Computed values

Compound; Case; Theory; Remark; Result
OH-terminated amorphous SiO2 (4.1 OH nm⁻²); "reaction [C6H4N3]* + RuO4 → [C6H4N3]O2RuO2* at a full inhibitor layer of benzotriazole (bound by benzotriazole + OH* → C6H4N3* + H2O; 2.1 per nm²), less one molecule per cell,, 1.45 nm² cell, gas at 10 Pa"; transition-state theory on r2SCAN+rVV10; "not checked against measurements; a higher saddle may lie on the way; an unconfirmed saddle; one patch of a glass that a learned potential made; the product can fall back, so it assumes a further step that takes 1 s; the reference layer relaxed to a lower form; the slab has a lower form; with estimated vibrations"; "log10 of the net rate per site in s⁻¹, ignoring competing reactions (150 °C) -3.7; log10 of the net rate per site in s⁻¹, ignoring competing reactions (250 °C) -4.6; log10 of the net rate per site in s⁻¹, ignoring competing reactions (350 °C) -5.7"
OH-terminated amorphous Al2O3 (7.2 OH nm⁻²); "reaction [C6H4N3]* + MoO2Cl2 → Cl* + [C6H4N3]MoO2Cl at a full inhibitor layer of benzotriazole (bound by benzotriazole + OH* → C6H4N3* + H2O; 3.6 per nm²), 1.11 nm² cell, gas at 10 Pa"; transition-state theory on HSE06-D3(BJ)//r2SCAN+rVV10; "not checked against measurements; from a constrained structure, not a true saddle; one patch of a glass that a learned potential made; the slab has a lower form; the top may be a constrained point on the way into the layer; with estimated vibrations"; "log10 of the net rate per site in s⁻¹, ignoring competing reactions (250 °C) -16.4; log10 of the net rate per site in s⁻¹, ignoring competing reactions (400 °C) -13.1; log10 of the net rate per site in s⁻¹, ignoring competing reactions (550 °C) -10.9"
clean Ru(0001) surface; "reaction Ru(tmm)(CO)3 → C7H5O3Ru* + H* (by C-H scission; Ru(tmm)(CO)3 = tricarbonyl(trimethylenemethane)ruthenium) at a full inhibitor layer of butanethiol (bound by BuSH → C4H9S* + ½ H2; 5.7 per nm²), 1.57 nm² cell, gas at 10 Pa"; transition-state theory on rev-vdW-DF2//r2SCAN+rVV10; "not checked against measurements; from a constrained structure, not a true saddle; the final products' energy is unknown; the inhibitors move aside, over an unknown barrier; with estimated vibrations"; "log10 of the net rate per site in s⁻¹, ignoring competing reactions (150 °C) -57.0; log10 of the net rate per site in s⁻¹, ignoring competing reactions (250 °C) -46.4; log10 of the net rate per site in s⁻¹, ignoring competing reactions (350 °C) -39.1"
amorphous Si3N4 with 4.3 NH2 and 4.3 NH per nm²; "reaction [C4H8O]* + Mo(CO)6 → [C4H8O]Mo(CO)5* + CO at a full inhibitor layer of butanal (bound by butanal → C4H8O*; 0.9 per nm²), 1.16 nm² cell, gas at 10 Pa"; transition-state theory on r2SCAN+rVV10; "not checked against measurements; a higher saddle may lie on the way; from a constrained structure, not a true saddle; its edge-sharing tetrahedra may be unusually reactive; one patch of a glass that a learned potential made; the separated products may be too high; the slab has a lower form; with estimated vibrations"; "log10 of the net rate per site in s⁻¹, ignoring competing reactions (150 °C) -23.8; log10 of the net rate per site in s⁻¹, ignoring competing reactions (250 °C) -19.3; log10 of the net rate per site in s⁻¹, ignoring competing reactions (350 °C) -16.2"
clean W(110) surface; "reaction Zr(NMe2)4 → Zr(NMe2)3* + NMe2* (Zr(NMe2)4 = tetrakis(dimethylamido)zirconium) at a full inhibitor layer of acetic acid (bound by AcOH → C2H3O2* + ½ H2; 7.4 per nm²), 1.48 nm² cell, gas at 10 Pa"; transition-state theory on r2SCAN+rVV10; "not checked against measurements; from a constrained structure, not a true saddle; the final products' energy is unknown; the inhibitors move aside, over an unknown barrier; with estimated vibrations"; "log10 of the net rate per site in s⁻¹, ignoring competing reactions (150 °C) -71.8; log10 of the net rate per site in s⁻¹, ignoring competing reactions (250 °C) -59.4; log10 of the net rate per site in s⁻¹, ignoring competing reactions (350 °C) -50.9"
amorphous HfO2 with 6.7 OH per nm²; "reaction [CH3O3S]* + Hf(NMe2)4 → NMe2* + [CH3O3S]Hf(NMe2)3* (Hf(NMe2)4 = tetrakis(dimethylamido)hafnium) at a full inhibitor layer of methanesulfonic acid (bound by MeSO3H + OH* → CH3SO3* + H2O; 4.2 per nm²), less one molecule per cell,, 1.19 nm² cell, gas at 10 Pa"; transition-state theory on r2SCAN+rVV10; "not checked against measurements; from a constrained structure, not a true saddle; in the adsorbed product the ligand only bridges to the surface; one patch of a glass that a learned potential made; the product can fall back, so it assumes a further step that takes 1 s; the reference layer relaxed to a lower form; with estimated vibrations"; "log10 of the net rate per site in s⁻¹, ignoring competing reactions (150 °C) -14.6; log10 of the net rate per site in s⁻¹, ignoring competing reactions (250 °C) -15.8; log10 of the net rate per site in s⁻¹, ignoring competing reactions (350 °C) -16.6"